{"compound": "amorphous phase of In-Ga-Zn-O with 3:2:1 cation stoichiometry", "system": "In atom (bonded to 6 O at 2.12 to 2.56 Å), undefected host, quenched structure no. 1", "method": "r2SCAN with semicore states", "remark": "such values missed their lab check, which had only other elements; a learned potential made the glass; the sign means little, as η is near 1", "¹¹⁵In quadrupolar coupling constant C_Q [MHz]": 165}
{"compound": "CCCCC(ads) → CCC(ads) + C2(ads) on Al3Ta(110) with Al termination", "method": "r2SCAN+rVV10//rev-vdW-DF2", "remark": "the same calculation in rev-vdW-DF2 missed its lab check", "activation energy from the adsorbed reactant [eV]": 0.94}